Computed values

We ran vdW-DF-C09 on Y₂CoAl₄Ge₂ in I4/mmm and found that its calculated bandgap energy is 0.00 eV.
When neutral ruthenium on the rhodium site (Ru_Rh) (next to 2 Pt, 6 Rh and 4 Ru) in Ru₅Rh₄Pt in Pm (supercell size: 40 atoms) is calculated with r2SCAN meta-GGA, the DOS within ~0.4 eV of E_F is 1.117 states/eV per atom.
We ran HSE06 hybrid DFT on the (110) surface of half-Heusler TiRhSb in F-43m (10.7 Å film) and found that its calculated bandgap energy is 0.64 eV.
When a zinc(II) selenide(11-20) slab in R3m (d_slab = 8.0 Å) is calculated with HSE06 hybrid DFT, the average distance from each atom to its closest neighbor is 2.405 Å, the slab thickness between the outermost nuclei is 6.423 Å and the shortest nearest-neighbor distance is 2.382 Å.
When Ca₂BiF in P4/nmm is calculated with r2SCAN meta-GGA, the formation energy per atom is -2.20 eV atom⁻¹.
When the neutral hydrogen interstitial (Hᵢ) in CaInGaF₆ in P312 (supercell size: 27 atoms) is calculated with GGA-PBEsol, the total magnetization of the cell is 1 μ_B and the largest atomic spin magnetic moment is 0.144 μ_B.
When a strontium dopant on a calcium site (Sr_Ca) in Ca₂RhAgN in P4/mmm (1 in every 12 substituted) is calculated with MACE-MPA-0 (machine-learned potential), the substitution energy E_sub is 0.40 eV.
We ran r2SCAN meta-GGA on a neutral O vacancy (next to 6 Ba) in Ba3CrO5 in I4/mcm (36-atom cell) and found that its total magnetization of the cell is 10 μ_B and its largest atomic spin magnetic moment is 1.754 μ_B.
We ran MACE-MPA-0 (machine-learned potential) on the (11-20) surface of BaIrGeO6 in P312 (10.2 Å film) (remark: not the ground state) and found that its surface energy is 0.66 J/m2.
We ran GGA-PBEsol on Sc₂RuCo in P4/mmm and found that its single-crystal elastic constant C33 is 253.7 GPa, its single-crystal elastic constant C44 is 55.14 GPa, its Poisson's ratio (Hill) is 0.302, its longitudinal sound speed in the polycrystalline material is 5.811 km/s, its transverse wave speed c_T in a polycrystalline solid is 3.097 km/s and its Debye temperature derived from elastic moduli is 415.8 K.
When a zinc dopant on an indium site (Zn_In) in BaInCrF₆ in P3m1 (1 in every 6 substituted) is calculated with r2SCAN meta-GGA, the unit-cell edge length a is 5.746 Å, the unit-cell parameter c is 4.677 Å and the change in average atomic volume is 0.015 %.
We ran r2SCAN meta-GGA on a tin dopant on an aluminum site (Sn_Al) (5-fold site) in Ca₂Pt₄Al₃Si in P-4m2 (1 in every 12 substituted) and found that its substitution energy E_sub is 0.96 eV.